Within r2SCAN+rVV10, Sn3Se [Pmm2] is found to have a formation energy of -0.16 eV per atom.

Within r2SCAN, Sr2Mg2Zn [C2/c, No. 15] is found to have a formation energy of -0.09 eV per atom.

Within r2SCAN, barytocalcite barium calcium carbonate is found to have a formation energy of -2.44 eV per atom.

Within r2SCAN, La2Cu4AlGe3 [P-4m2, No. 115] is found to have a formation energy of -0.57 eV per atom.

TlAmSe2 [R-3m] was studied in r2SCAN+rVV10, where its formation energy equals -1.35 eV per atom.

Within r2SCAN, CsAc(SO4)2 [P21/m, No. 11] is found to have a formation energy of -2.31 eV per atom.

Within r2SCAN, V3PdCu [I4mm, No. 107] is found to have a formation energy of -0.13 eV per atom.

Within r2SCAN, Pd9PtSn2 [P4/mmm, No. 123] is found to have a formation energy of -0.33 eV per atom.

Within r2SCAN, Sc2MnSn2 [C2/m, No. 12] is found to have a formation energy of -0.50 eV per atom.

Within r2SCAN, Ca2Ni2Ge [C2/c] is found to have a formation energy of -0.41 eV per atom.

Within r2SCAN+rVV10, Mg3[BPO4(OH)3]2·6H2O [P-1] is found to have a formation energy of -1.80 eV per atom.

BaAl2GeS6 [P1] was studied in r2SCAN, where its formation energy equals -1.33 eV per atom.

ScFe4P12 [Im-3, No. 204] was studied in r2SCAN, where its formation energy equals -0.47 eV per atom.

MnRhVSe4 [P1, No. 1] was studied in r2SCAN, where its formation energy equals -0.77 eV per atom.

Within r2SCAN, CaAgAu2Zn2 [P-3m1, No. 164] is found to have a formation energy of -0.45 eV per atom.

Within r2SCAN+U, Cs3Na2VF9 [C2/m, No. 12] is found to have a formation energy of -3.06 eV per atom.

Sc2PdPt [P4/mmm, No. 123] was studied in r2SCAN, where its formation energy equals -1.12 eV per atom.

Within r2SCAN, Sc4Pd3In [R-3m, No. 166] is found to have a formation energy of -0.80 eV per atom.

BaSrDyNbO6 [P-1, No. 2] was studied in r2SCAN, where its formation energy equals -3.39 eV per atom.

Within r2SCAN, Sr2ScPt4Ge3 [P-4m2, No. 115] is found to have a formation energy of -0.95 eV per atom.

BiTiO3Cl [C2/m, No. 12] was studied in r2SCAN+rVV10, where its formation energy equals -2.40 eV per atom.

La2Pt4AuGe3 [P-4m2, No. 115] was studied in r2SCAN, where its formation energy equals -0.93 eV per atom.

Ti4Pt2Zn5 [P2/m] was studied in r2SCAN, where its formation energy equals -0.46 eV per atom.

Within r2SCAN, Co4Ni [I4/m, No. 87] is found to have a formation energy of 0.01 eV per atom.